We ran r2SCAN on Y4Rh2Pd (space group I-42d) and found that its unscreened plasma energy of free electrons is 2.27 eV, its least unscreened plasma energy over polarisations is 2.18 eV, its lowest plasmon is 10.83 eV, its sunlight absorbed by an opaque piece is 43 %, its daylight through a 10 nm film is 22 % and its width of hyperbolic range is 0.00 eV. When SrLa2Au3 (space group P4/mmm) is calculated with r2SCAN, the unscreened plasma energy of free electrons is 4.63 eV, the least unscreened plasma energy over polarisations is 3.70 eV, the lowest plasmon is 11.48 eV, the plasmonic quality −ε1/ε2 at 633 nm is 0.54, the sunlight absorbed by an opaque piece is 38 % and the daylight through a 10 nm film is 45 %. We ran r2SCAN on Pd4Cu2Ag (space group R-3m) and found that its unscreened plasma energy of free electrons is 6.09 eV, its least unscreened plasma energy over polarisations is 5.03 eV, its plasmonic quality −ε1/ε2 at 633 nm is 0.49, its sunlight absorbed by an opaque piece is 33 %, its daylight through a 10 nm film is 26 % and its width of hyperbolic range is 0.00 eV. We ran r2SCAN on TiMn6Ge6 (space group P6/mmm) and found that its unscreened plasma energy of free electrons is 2.99 eV, its least unscreened plasma energy over polarisations is 2.48 eV, its lowest plasmon is 18.90 eV, its sunlight absorbed by an opaque piece is 45 %, its daylight through a 10 nm film is 20 % and its width of hyperbolic range is 0.00 eV. When Nb6RuIn (space group Pm-3) is calculated with r2SCAN, the unscreened plasma energy of free electrons is 3.49 eV, the lowest plasmon is 20.37 eV, the plasmonic quality −ε1/ε2 at 633 nm is 0.40, the sunlight absorbed by an opaque piece is 32 %, the daylight through a 10 nm film is 15 % and the mean interband ε2 from 800 to 2500 nm is 66. We ran r2SCAN on La3Ir4Zn7 (space group C2/m) and found that its unscreened plasma energy of free electrons is 3.19 eV, its least unscreened plasma energy over polarisations is 2.32 eV, its lowest plasmon is 13.67 eV, its plasmonic quality −ε1/ε2 at 633 nm is 0.07, its sunlight absorbed by an opaque piece is 39 % and its daylight through a 10 nm film is 20 %. When La2Pt5B (space group I4mm) is calculated with r2SCAN, the unscreened plasma energy of free electrons is 4.18 eV, the least unscreened plasma energy over polarisations is 2.47 eV, the lowest plasmon is 11.93 eV, the sunlight absorbed by an opaque piece is 45 %, the daylight through a 10 nm film is 24 % and the width of hyperbolic range is 0.15 eV. We ran r2SCAN on NaRh6Si4 (space group P-6m2) and found that its unscreened plasma energy of free electrons is 2.91 eV, its least unscreened plasma energy over polarisations is 2.66 eV, its lowest plasmon is 19.04 eV, its sunlight absorbed by an opaque piece is 46 %, its daylight through a 10 nm film is 23 % and its width of hyperbolic range is 0.00 eV. We ran r2SCAN on TmNiC2 (space group Amm2) and found that its unscreened plasma energy of free electrons is 3.34 eV, its least unscreened plasma energy over polarisations is 1.90 eV, its lowest plasmon is 16.99 eV, its interband onset is 0.47 eV, its sunlight absorbed by an opaque piece is 57 % and its daylight through a 10 nm film is 32 %. We ran r2SCAN on Ni8Ru (space group I4/mmm) and found that its unscreened plasma energy of free electrons is 5.76 eV, its least unscreened plasma energy over polarisations is 5.68 eV, its plasmonic quality −ε1/ε2 at 633 nm is 0.56, its sunlight absorbed by an opaque piece is 28 %, its daylight through a 10 nm film is 16 % and its width of hyperbolic range is 0.00 eV. We ran r2SCAN on TaPdPt3 (space group C2/c) and found that its unscreened plasma energy of free electrons is 3.60 eV, its least unscreened plasma energy over polarisations is 2.86 eV, its sunlight absorbed by an opaque piece is 40 %, its daylight through a 10 nm film is 17 %, its width of hyperbolic range is 0.00 eV and its mean interband ε2 from 800 to 2500 nm is 46. When Hf2Rh3Sn (space group P-3m1) is calculated with r2SCAN, the unscreened plasma energy of free electrons is 3.79 eV, the least unscreened plasma energy over polarisations is 3.70 eV, the lowest plasmon is 13.68 eV, the sunlight absorbed by an opaque piece is 51 %, the daylight through a 10 nm film is 35 % and the width of hyperbolic range is 0.00 eV. When Zr2NiSb2 (space group P63/mmc) is calculated with r2SCAN, the unscreened plasma energy of free electrons is 2.13 eV, the least unscreened plasma energy over polarisations is 1.87 eV, the lowest plasmon is 17.17 eV, the sunlight absorbed by an opaque piece is 48 %, the daylight through a 10 nm film is 25 % and the width of hyperbolic range is 0.00 eV. When LaYPd3 (space group Cmcm) is calculated with r2SCAN, the unscreened plasma energy of free electrons is 3.15 eV, the least unscreened plasma energy over polarisations is 2.55 eV, the lowest plasmon is 10.25 eV, the sunlight absorbed by an opaque piece is 47 %, the daylight through a 10 nm film is 27 % and the width of hyperbolic range is 0.00 eV. When Ca2Au2Al (space group C2/c) is calculated with r2SCAN, the unscreened plasma energy of free electrons is 4.35 eV, the least unscreened plasma energy over polarisations is 3.39 eV, the lowest plasmon is 8.86 eV, the plasmonic quality −ε1/ε2 at 633 nm is 1.1, the sunlight absorbed by an opaque piece is 28 % and the daylight through a 10 nm film is 39 %. When Rb4NaMg3F12 (space group Im-3m) is calculated with r2SCAN, the unscreened plasma energy of free electrons is 0.87 eV, the lowest plasmon is 0.70 eV, the width of clear window above plasmon is 10.50 eV, the sunlight absorbed by an opaque piece is 95 %, the daylight through a 10 nm film is 100 % and the mean interband ε2 from 800 to 2500 nm is 0.29. When Pd6GaSb2 (space group P-62m) is calculated with r2SCAN, the unscreened plasma energy of free electrons is 3.84 eV, the least unscreened plasma energy over polarisations is 3.76 eV, the lowest plasmon is 14.53 eV, the plasmonic quality −ε1/ε2 at 633 nm is 0.04, the sunlight absorbed by an opaque piece is 41 % and the daylight through a 10 nm film is 20 %. When Ba2PdZnAl6 (space group R-3m) is calculated with r2SCAN, the unscreened plasma energy of free electrons is 3.66 eV, the least unscreened plasma energy over polarisations is 3.35 eV, the lowest plasmon is 11.34 eV, the sunlight absorbed by an opaque piece is 42 %, the daylight through a 10 nm film is 17 % and the width of hyperbolic range is 0.00 eV. We ran r2SCAN on LaPt2Zn (space group R-3m) and found that its unscreened plasma energy of free electrons is 4.57 eV, its least unscreened plasma energy over polarisations is 3.34 eV, its lowest plasmon is 11.89 eV, its plasmonic quality −ε1/ε2 at 633 nm is 0.10, its sunlight absorbed by an opaque piece is 41 % and its daylight through a 10 nm film is 25 %. When CaGa2Al (space group Cmcm) is calculated with r2SCAN, the unscreened plasma energy of free electrons is 4.78 eV, the least unscreened plasma energy over polarisations is 4.40 eV, the lowest plasmon is 13.48 eV, the sunlight absorbed by an opaque piece is 36 %, the daylight through a 10 nm film is 15 % and the width of hyperbolic range is 0.00 eV. We ran r2SCAN on EuPd3S4 (space group Pm-3n) and found that its unscreened plasma energy of free electrons is 2.11 eV, its lowest plasmon is 19.14 eV, its sunlight absorbed by an opaque piece is 60 %, its daylight through a 10 nm film is 32 % and its mean interband ε2 from 800 to 2500 nm is 8.8. When ScAu2Sb (space group P4/mmm) is calculated with r2SCAN, the unscreened plasma energy of free electrons is 5.15 eV, the least unscreened plasma energy over polarisations is 5.04 eV, the lowest plasmon is 12.73 eV, the plasmonic quality −ε1/ε2 at 633 nm is 0.25, the sunlight absorbed by an opaque piece is 37 % and the daylight through a 10 nm film is 25 %. We ran r2SCAN on TaVFe4 (space group F-43m) and found that its unscreened plasma energy of free electrons is 3.13 eV, its lowest plasmon is 9.69 eV, its plasmonic quality −ε1/ε2 at 633 nm is 0.14, its sunlight absorbed by an opaque piece is 39 %, its daylight through a 10 nm film is 16 % and its mean interband ε2 from 800 to 2500 nm is 47. We ran r2SCAN on Y6Pt2Al (space group Immm) and found that its unscreened plasma energy of free electrons is 1.68 eV, its least unscreened plasma energy over polarisations is 1.59 eV, its lowest plasmon is 12.71 eV, its plasmonic quality −ε1/ε2 at 633 nm is 0.26, its sunlight absorbed by an opaque piece is 43 % and its daylight through a 10 nm film is 30 %. We ran r2SCAN on MgTi3N (space group Cmcm) and found that its unscreened plasma energy of free electrons is 2.69 eV, its least unscreened plasma energy over polarisations is 2.04 eV, its lowest plasmon is 14.54 eV, its plasmonic quality −ε1/ε2 at 633 nm is 0.07, its sunlight absorbed by an opaque piece is 45 % and its daylight through a 10 nm film is 26 %. We ran r2SCAN on Nb3Se3S (space group P63/m) and found that its unscreened plasma energy of free electrons is 1.83 eV, its least unscreened plasma energy over polarisations is 0.86 eV, its lowest plasmon is 20.93 eV, its sunlight absorbed by an opaque piece is 58 %, its daylight through a 10 nm film is 30 % and its width of hyperbolic range is 0.12 eV. When Sr2Pd3Ga4Si (space group P-4m2) is calculated with r2SCAN, the unscreened plasma energy of free electrons is 4.53 eV, the least unscreened plasma energy over polarisations is 2.22 eV, the lowest plasmon is 12.64 eV, the plasmonic quality −ε1/ε2 at 633 nm is 0.54, the sunlight absorbed by an opaque piece is 33 % and the daylight through a 10 nm film is 29 %. We ran r2SCAN on Y3AsP2 (space group P-3m1) and found that its unscreened plasma energy of free electrons is 1.76 eV, its lowest plasmon is 10.91 eV, its sunlight absorbed by an opaque piece is 63 %, its daylight through a 10 nm film is 41 %, its width of hyperbolic range is 0.00 eV and its mean interband ε2 from 800 to 2500 nm is 6.2. When Ni4GaP (space group Pmc21) is calculated with r2SCAN, the unscreened plasma energy of free electrons is 3.18 eV, the least unscreened plasma energy over polarisations is 2.43 eV, the lowest plasmon is 19.43 eV, the sunlight absorbed by an opaque piece is 43 %, the daylight through a 10 nm film is 22 % and the width of hyperbolic range is 0.00 eV. When Sr2Pt (space group P-62m) is calculated with r2SCAN, the unscreened plasma energy of free electrons is 1.65 eV, the least unscreened plasma energy over polarisations is 1.59 eV, the lowest plasmon is 7.47 eV, the plasmonic quality −ε1/ε2 at 633 nm is 0.63, the sunlight absorbed by an opaque piece is 45 % and the daylight through a 10 nm film is 49 %. When Y2Cu4P5 (space group I4/mmm) is calculated with r2SCAN, the unscreened plasma energy of free electrons is 4.01 eV, the least unscreened plasma energy over polarisations is 1.25 eV, the lowest plasmon is 17.84 eV, the sunlight absorbed by an opaque piece is 45 %, the daylight through a 10 nm film is 38 % and the width of hyperbolic range is 0.00 eV. When La2PTe (space group R3m) is calculated with r²SCAN+rVV10, the unscreened plasma energy of free electrons is 2.65 eV, the least unscreened plasma energy over polarisations is 1.17 eV, the lowest plasmon is 14.55 eV, the interband onset is 0.75 eV, the sunlight absorbed by an opaque piece is 68 % and the daylight through a 10 nm film is 59 %.